Task: estimate the HSE06 at r²SCAN's lattice result for a defect pair of a substitutional P impurity at the Si site and a substitutional B impurity at the Si site in zircon-type HfSiO4 (charge 0, Cs symmetry, local vibrational mode: the 2nd highest of 6, mostly of atoms other than the defect's P and B, in a phonon gap) (remark: its lab check passed, but had no case like this).
Answer: harmonic vibrational frequency 856 1/cm